DFT results

the reaction CH3CH2OH* → CH3CHOH* + H* on Rh(111) precovered with 2.5 Me-amd per nm² (1.57 nm² cell, Me-amd: N,N'-dimethylacetamidinate) was studied in r2SCAN+rVV10//rev-vdW-DF2 (remark: the same calculation in rev-vdW-DF2 missed its lab check on clean surfaces' barriers; any barrier to entering the layer is left out; the slab's lower magnetic state isn't used), where its apparent activation energy relative to the gas-phase reactant equals -0.19 eV. Within optB88-vdW//rev-vdW-DF2, RuCl4* dissociation to RuCl3* + Cl* on C2H5/Ru(0001) with 4.9 C2H5 species/nm² (1.02 nm² surface supercell) (remark: the same calculation in rev-vdW-DF2 missed its lab check on clean surfaces' barriers; the layer has a lower arrangement that the search missed; the barrier may be too high, as the path starts above the reactants' lowest state; the layer rearranges into a higher form than its reference, and a lower one may exist; the search may have missed a lower arrangement of the layer; any barrier to entering the layer is left out) is found to have an apparent activation energy relative to the gas-phase reactant of -3.33 eV.